1. Sm2MoSiO8 (space group I-4m2), temperature: 1200: PET-OMat corrected by r²SCAN difference between the highest and lowest linear thermal expansion coefficients along the crystallographic axes over 300–1200 K, from molecular dynamics with a DFT-corrected machine-learning potential 9.6 ppm/°C, magnitude of the mean linear thermal expansion coefficient from 300 to 1200 K 5.4 ppm/°C
2. tetragonal LaVO4, temperature: 1200: PET-MAD corrected by r²SCAN difference between the highest and lowest linear thermal expansion coefficients along the crystallographic axes over 300–1200 K, from molecular dynamics with a DFT-corrected machine-learning potential 7.6 ppm/°C, magnitude of the mean linear thermal expansion coefficient from 300 to 1200 K 5.6 ppm/°C
3. hexagonal SmPO4, temperature: 1200: PET-OMat corrected by r²SCAN difference between the highest and lowest linear thermal expansion coefficients along the crystallographic axes over 300–1200 K, from molecular dynamics with a DFT-corrected machine-learning potential 11.4 ppm/°C, magnitude of the mean linear thermal expansion coefficient from 300 to 1200 K 6.3 ppm/°C